crystal & symmetry & system & functional & volume per atom [Å³ per atom] \\
\hline
Ni$_5$Pd$_4$ & I4/m & - & r2SCAN meta-GGA & 12.9 \\
Sc4RhNi2Zn & R-3m & - & HSE06 hybrid DFT & 16.7 \\
CrTi$_6$Sb$_2$ & Amm2 & -2% uniaxial strain along [001] & DFT (PBEsol) & 17.1 \\
LiNbO3-type ZnSnO3 & R3c & +2.4% uniaxial strain along [1-100] & rigid-ion Morse (force field) & 11.1 \\
Ru$_2$SrO$_6$ & P$\bar{3}$1m & - & AM05 & 13.6 \\
SnTi$_2$BaO$_6$ & P4/mmm & - & r2SCAN meta-GGA & 12.4 \\
NiPd$_2$Fe & P2/m & at 12 GPa & vdW-DF-C09 & 12.4 \\
MnTl12 & Im-3 & - & r2SCAN meta-GGA & 29.0 \\
AlCuCo & F$\bar{4}$3m & - & PET-OMat-S (machine-learned potential) & 14.1 \\
ZrMgSe$_2$ & P6$_3$/mmc & - & MACE-MPA-0+D3(BJ) (machine-learned potential) & 19.8 \\
In$_2$Cu$_3$Sb & Amm2 & - & SevenNet-0 (machine-learned potential) & 19.2 \\
ErAuAg & I4mm & - & r2SCAN meta-GGA & 20.7 \\
TlOBr & Pmmn & - & r2SCAN+D3(BJ) & 23.1 \\
Sc2ZrNiCu2Ga3 & Ima2 & - & DFT (PBEsol) & 15.6 \\
Cu2CdTiSe4 & Pmm2 & - & PET-MAD-S 1.6 (machine-learned potential) & 23.3 \\
MoWC & Pca2$_1$ & - & r2SCAN+rVV10 & 12.4 \\